Calculated properties

silicon ditelluride (10-10) grown on cubic cadmium selenide (110) | r2SCAN+rVV10 | shortest distance across: 2.88 Å | interface dipole: -0.47 eV
Fd-3m YPt2(111) on R3m Sb2TeSe2(0001) | r2SCAN+rVV10 | shortest distance across: 2.56 Å
tantalum dioxide (110) grown on manganese telluride (0001) | r2SCAN+rVV10 | shortest distance across: 2.07 Å | interface dipole: -0.43 eV
hafnium(0001) grown on indium arsenide (111)A | r2SCAN+rVV10 | shortest distance across: 2.56 Å
P63/mmc NiSb(10-10) on Cm ScAl3N4(010) [wurtzite (11-20)] | r2SCAN+rVV10 | shortest distance across: 2.19 Å | interface dipole: 1.02 eV
P4/mmm FePt(001) on P-3m1 La2O2S(01-11) | r2SCAN+rVV10 | shortest distance across: 2.02 Å | interface dipole: 1.66 eV
Immm Nb3B4(001) on F-43m BP(110) | r2SCAN+rVV10 | shortest distance across: 2.23 Å | interface dipole: -1.63 eV
holmium monosulfide (100) grown on barium hydride (100) | r2SCAN+rVV10 | shortest distance across: 2.09 Å | interface dipole: 0.14 eV
Fd-3m C(111) on R-3m CuCrO2(1-102) | r2SCAN+rVV10 | shortest distance across: 1.45 Å
cobalt monosilicide (110) grown on arsenic triselenide (010) | r2SCAN+rVV10 | shortest distance across: 2.28 Å | interface dipole: -0.21 eV
Nb2Se(100) grown on cubic copper(I) iodide (110) | r2SCAN+rVV10 | shortest distance across: 2.60 Å | interface dipole: -0.65 eV
FeAl6(100) grown on yttrium fluoride (010) | r2SCAN+rVV10 | shortest distance across: 1.91 Å | interface dipole: 1.10 eV